First-principles data

atomic I on the mixed Co/Si-terminated CoSi(100) surface by detailed balance with unit sticking on optB88-vdW//rev-vdW-DF2 (remark: the same calculation in rev-vdW-DF2 missed its lab check on binding energies) → log10 of the desorption rate constant in s⁻¹ (200 °C) -14.3, log10 of the desorption rate constant in s⁻¹ (300 °C) -9.4, log10 of the desorption rate constant in s⁻¹ (400 °C) -6.0
amorphous oxide of In and Ga in the atomic ratio 2:1, O atom (bonded to 2 In and 1 Ga; 3.81 Å from the defect) at interstitial H (charge -1; as a hydroxyl; nearest metals Ga at 2.4 Å, In at 2.6 Å, In at 2.6 Å, Ga at 2.8 Å and In at 2.9 Å) by HSE06 on r2SCAN geometries (remark: such values missed their lab check; a learned potential made the glass; metals trap two of the electrons, and in HSE06 such forms are almost never as stable as charge +1) → quadrupole coupling C_Q of ¹⁷O 4.75 MHz
the reactant complex of the gas-phase abstraction Ni(acac)2 + CH3 → Ni(CH3C(O)CHC(CH2)O)(acac) + CH4, quartet; acac: acetylacetonate by PBE0-D3(BJ)//ωB97X-D3(BJ) (remark: not checked against measurements; a ground state's spin is unsure) → enthalpy at 298 K relative to the separated reactants -8.2 kJ/mol
Pd₂Si (P6̄2m, hexagonal), Nᵢ migration by RPBE on rescaled r2SCAN geometries (remark: not checked against measurements) → migration barrier for diffusion in three dimensions (without zero-point energy) 1.62 eV, migration barrier for diffusion in three dimensions (with zero-point energy from r2SCAN) 1.63 eV
a-InGaZnO₄ obtained at a quenching rate of 270 K ps⁻¹, O atom (of a hydroxyl; neighbours Ga at 1.91 Å (which has 3 O), In at 2.31 Å (6 O), In at 2.44 Å (5 O); H at 1.016 Å; 1.02 Å from the defect) at interstitial H (charge -1; as a hydroxyl; nearest metals Ga at 2.3 Å, Ga at 2.6 Å, In at 2.9 Å, Ga at 2.9 Å and Zn at 3.0 Å) by LAK on r2SCAN geometries (remark: such values missed their lab check; a learned potential made the glass; metals trap two of the electrons, and in HSE06 such forms are almost never as stable as charge +1; includes a lasting rearrangement of the glass) → quadrupole coupling C_Q of ¹⁷O 4.82 MHz, field-gradient asymmetry η 0.77
Ti(OiPr)4 adsorbed on bare monoclinic HfO2(-111), coverage 0.57 per nm², intact by ωB97M-V//r2SCAN+rVV10 (remark: not checked against measurements) → adsorption energy (negative if bound) -4.09 eV
NO(ads) on Mo(110), 1.12 nm² cell by r2SCAN+rVV10//rev-vdW-DF2 → mean adsorption energy per adsorbate (negative if bound) (0.9 per nm²) -3.96 eV, mean adsorption energy per adsorbate (negative if bound) (3.6 per nm²) -4.05 eV, mean adsorption energy per adsorbate (negative if bound) (5.3 per nm²) -3.86 eV, mean adsorption energy per adsorbate (negative if bound) (7.1 per nm²) -3.62 eV, mean adsorption energy per adsorbate (negative if bound) (8.9 per nm²) -3.24 eV, mean adsorption energy per adsorbate (negative if bound) (10.7 per nm²) -2.99 eV
amorphous SiO₂ film surface with an areal OH density of 4.1/nm², reaction [C2H3O2]* + Ru(chd)(CO)3 → [C2H3O2]Ru(chd)(CO)2* + CO (Ru(chd)(CO)3 = tricarbonyl(1,3-cyclohexadiene)ruthenium) at a full inhibitor layer of acetic acid (bound by AcOH + OH* → C2H3O2* + H2O; 3.4 per nm²), less one molecule per cell,, 1.45 nm² cell, gas at 10 Pa by transition-state theory on HSE06-D3(BJ)//r2SCAN+rVV10 (remark: not checked against measurements; from a constrained structure, not a true saddle; one patch of a glass that a learned potential made; the slab has a lower form; with estimated vibrations) → log10 of the rate constant of the reaction from the adsorbed state in s⁻¹ (250 °C) -3.2
ferroelectric orthorhombic (Pca2_1) HfO₂ with 1.56% uncompensated oxygen vacancies (per O site), (111) film at +2% biaxial strain, Hf32O63 cell, uniform polarization reversal through the tetragonal structure by r2SCAN+rVV10 → mean travel of the anions relative to the cations 0.547 Å, effective charge of an anion over its travel -1.93 e
second transition state for Si-N bond cleavage in the silicon nitride cluster model Si(NH₂)₂F-NHSiH₃ by H₃PO₄ in water, no further explicit waters, etchant at 1 mol/L, associative path; at this point: H transfer by ωB97M-V/SMD//B3LYP-D4 → Si-N Wiberg bond order (bond to the leaving group) 0.61, intrinsic atomic orbital charge on the central Si 1.81 e, intrinsic atomic orbital charge on the leaving N -1.07 e
β-Si3N4(0001) with 6.0 NH2 and 6.0 NH per nm², surface N atom (bonded to 3 H and Si; donating an H bond to N, donating 2 H bonds to O; level with the adsorbate-free surface's top heavy atom) beside reacted acetylacetone (enol) (split into C5H7O2 (with no bond to the surface) and H (on N)), coverage 0.67 per nm² by HSE06 ΔSCF on r2SCAN+rVV10 geometries (remark: its lab check passed, but had no case like this; other products may be lower) → core-level N 1s binding energy (from the vacuum level of the adsorbate-free surface, calibrated to one measured line) 403.73 eV, core-level N 1s binding-energy shift (relative to the substrate's own line) 3.29 eV
wurtzite GaN with Y on 33.3% of the cation sites, stress-free, one quasi-random Ga32Y16N48 cell by r2SCAN+rVV10 → mean Bader charge of Ga 1.61 e, mean Bader charge of Y 1.98 e, mean Bader charge of N -1.74 e
MgO (Fm3̄m, cubic), Nb-on-Mg substitution (NbMg), charge +3, no free-carrier scattering, 1e20 defects/cm³ by PBEsol (partly with r2SCAN force constants) + T-matrix and Boltzmann transport (remark: the same calculation in r2SCAN missed its lab check on dopants that give free carriers; the defect's scattering is probably a little low) → lattice thermal conductivity at 300 K (free paths limited by boundaries to 20 nm) 14.9 W/(m K), lattice thermal conductivity at 300 K (free paths limited by boundaries to 100 nm) 22.0 W/(m K), lattice thermal conductivity at 300 K (free paths limited by boundaries to 1000 nm) 28.9 W/(m K)
4H-SiC (0001) surface with the remaining sites H-covered, reaction H2(g) + Cl* → H* + HCl(g) (exchange with a surface group; the two bonds swap partners) at a surface Si atom, a neighbouring Si bears H, 0.98 nm² cell by ωB97M-V//r2SCAN+rVV10 (remark: not checked against measurements) → adsorption energy before reaction (negative if bound) -0.04 eV, reaction energy (from the separated reactants to the separated products) 1.00 eV, reaction energy (from the separated reactants to the adsorbed products, before desorption) 0.88 eV, desorption energy of the gaseous product 0.12 eV
gas-phase abstraction Rh(Me-amd)(CO)2 + OH → Rh(CH3NC(CH2)NCH3)(CO)2 + H2O, Me-amd: N,N'-dimethylacetamidinate by ωB97X-D3(BJ) → C-H distance (reacting bond in the first reactant) 1.10 Å, C-H Mayer bond order (reacting bond in the first reactant) 0.94, Hirshfeld charge on the Rh in the first reactant 0.22 e, Hirshfeld charge on the C at the reaction site in the first reactant -0.10 e
gas-phase reaction BH2(vinyl) → BH + C2H4 by ωB97M(2)//PBE0-D3(BJ) (remark: not checked against measurements; the saddle lies below the separated products) → activation enthalpy at 298 K (one step) 240.9 kJ/mol